Computed values

At the HSE06 level, CoCrRhSe4 (space group Cm) (magnetic configuration: parallel) shows a maximum local spin moment of 3.167 μB.
According to PBEsol, FeCoB2 (space group Amm2) (+3% biaxial strain in the (100) plane, other dimensions held) (remark: doubtful: a reported test of magnetic order or of stability may not show what is said of it) has a total magnetic moment per atom of 0.23 μB per atom.